DFT results

Within PBE0-D3(BJ)//ωB97X-D3(BJ), the gas-phase electron-impact dissociative ionization e + CaBr2 → CaBr⁺ + Br + 2e (remark: not checked against measurements) is found to have a thermochemical threshold energy at 0 K of 10.29 eV.
Within r2SCAN meta-GGA, the point defect O_N in ordered Ga0.125Al0.875N (Cm) (ordered alloy, 4b site with 3 Al and 1 Ga nearest neighbors at an average distance of 1.90 Å) (remark: this charge state isn't settled) is found to have a Bader charge of the O atom (defect charge +1) of -1.69 e and a Bader charge of the O atom (defect charge -1) of -1.80 e.
Within r2SCAN ΔSCF, the Vac_O–Sn_Si pair in α-quartz silicon dioxide (charge +2, atom: O with 1 Si at 1.63 Å and 1 Sn at 1.93 Å, 1.9 Å from the defect) (remark: such values missed their lab check; an unsure alignment) is found to have a core-level O 1s binding-energy shift (relative to the perfect crystal) of 0.99 eV and an initial-state part of the O 1s shift (relative to the perfect crystal) of 1.74 eV.
Within PBEsol on HSE06 geometries, the point defect O_i in indium gallium zinc oxide (InGaZnO4) (P2/m) (Ga and Zn ordered in rows, charge -1, spin 1/2, about Cs symmetry, nucleus: O with 1 Ga at 1.82 Å, 1 O at 2.08 Å, 2 Zn at 2.15 to 2.17 Å and 1 In at 2.31 Å, 2.08 Å from the atom with the most spin) (remark: this charge is never the stable one; the state is in doubt) is found to have an isotropic ¹⁷O hyperfine coupling a of -73.4 MHz, an axial ¹⁷O hyperfine coupling b (A∥ = a + 2b) of -69.1 MHz, a quadrupole coupling eQVzz/h of ¹⁷O of -5.13 MHz and a net spin on the atom (in its Voronoi cell) of 0.418 electrons.
Magnesium replacing tungsten at the pure edge (1/2)⟨111⟩ dislocation in wolfram (W) (Im-3m) (Burgers vector b = 1/2⟨111⟩, ξ = ⟨112⟩, glide on (110), linear defect density of 1 per 7.7 Å) was studied in GGA-PBEsol (remark: the same calculation in r2SCAN missed its lab check), where its binding energy to the dislocation (positive if they attract) equals 0.87 eV.
Within r2SCAN ΔSCF on r2SCAN+rVV10 geometries, a Hf atom (in C6H17HfN2O; bonded to 2 N and O, and to 3 O of the surface) of the adsorbed product of the step O-Hf(NEtMe)3* + H2O → O-Hf(NEtMe)2(OH)* + HNEtMe (earlier: Hf(NEtMe)4 binds at O-H and loses NEtMe as HNEtMe) on hydroxylated m-HfO2(001) slab with 7.6 bridge-bonded OH per nm² of surface (coverage 0.95 × 10¹⁴ cm⁻²) (remark: its lab check passed, but had no case like this; its calibration, in a metal, may not carry over; the product may have lower forms; less sure for a transition metal in a compound) is found to have a core-level Hf 4f7/2 binding energy (from the vacuum level of the adsorbate-free surface, calibrated to one measured line) of 20.82 eV.
Within r2SCAN meta-GGA, cubic SiC (3C, F-43m) with 3.7% of the silicon atoms replaced by indium (1.8×10²¹ cm⁻³) (neutral dopants arranged periodically, cell fixed to the undoped r2SCAN cell) (remark: not checked against measurements) is found to have a mean linear lattice strain if the cell were freed of 0.633 %, a linear lattice strain per dopant density of 3.53 Å³ and a calculated change in the band gap from the dopants' lattice strain alone of 0.012 eV.
Within r2SCAN+rVV10, the reaction Si-C + HBr → Si-Br + H-C of one molecule with one Si-C bond in amorphous SiBCN with 8% H (modelled as Si28B24N54C8H10) (lowest found in a search over such bonds) (remark: this method missed its lab check on reaction energies; the glass is a bond-switching model; this glass's gap and easiest reactions may be those of defects; the attacked bond doesn't fully break) is found to have a reaction energy (from the free gas and the empty glass, negative if favourable) of -2.67 eV.